- monoclinic ordered NiGe₀.₅Si₀.₅ in P2₁/m, No. 11: GGA-PBEsol (remark: doubtful: it includes the strain energy of another functional's geometry) E_form -0.46 eV atom⁻¹
- ZrSnS₂TeSe, two-dimensional (2D) nanosheet: r²SCAN (remark: doubtful: it includes the strain energy of another functional's geometry) E_form -0.91 eV atom⁻¹
- monoclinic Cu₂In₂STe₃ in C2, No. 5: PET-MAD-S 1.6 (machine-learned potential) E_form -0.42 eV atom⁻¹
- monoclinic In₈P₆AsSb in Cm, No. 8: MACE-MPA-0 (machine-learned potential) E_form -0.20 eV atom⁻¹
- rhombohedral ordered In₀.₅Ga₀.₅N in R3̄m, No. 166: GGA-PBEsol E_form 0.06 eV atom⁻¹
- rhombohedral ordered In₀.₅Ga₀.₅Se in R3m, No. 160, two-dimensional (2D) nanosheet, layer count 1: DFT-LDA (remark: doubtful: it includes the strain energy of another functional's geometry) E_form -0.44 eV atom⁻¹
- orthorhombic ordered Ge₀.₅Si₀.₅O₂ in Cmmm, No. 65: r²SCAN (remark: doubtful: it includes the strain energy of another functional's geometry) E_form -2.36 eV atom⁻¹
- tetragonal ZrGeSb in P4/nmm, No. 129: GGA-PBEsol E_form -0.69 eV atom⁻¹
- monoclinic ordered AlP₀.₁₂₅As₀.₈₇₅ in Cm, No. 8: revPBE E_form -0.51 eV atom⁻¹
- orthorhombic ordered AlP₀.₂₅Sb₀.₇₅ in Pmm2, No. 25: PET-OMAD-S (machine-learned potential) E_form -0.20 eV atom⁻¹
- In2GaAlSbAs3 in Cm: GGA-PBE E_form -0.26 eV atom⁻¹
- Hf4CN3 in Pm-3m: optB86b-vdW E_form -1.80 eV atom⁻¹
- monoclinic Si₂GeN₄ in P2₁/m, No. 11: r²SCAN E_form -0.90 eV atom⁻¹
- orthorhombic NiGe in Pnma: DFT-LDA (remark: doubtful: it includes the strain energy of another functional's geometry) E_form -0.38 eV atom⁻¹
- InAl3 in Pmmm: DFT-LDA (remark: doubtful: it includes the strain energy of another functional's geometry) E_form 0.13 eV atom⁻¹
- tetragonal ordered Hf₀.₅Zr₀.₅N in P4/mmm, No. 123: GGA-PBEsol (remark: doubtful: it includes the strain energy of another functional's geometry) E_form -1.96 eV atom⁻¹